Calculated properties

According to DFT (r2SCAN), BeAl4S7 (space group Cc) has a volume of 20.4 Å³ per atom.
According to r2SCAN+U, Mg3V2O7(OH)2 (space group P-3m1) has a volume of 13.5 Å³ per atom.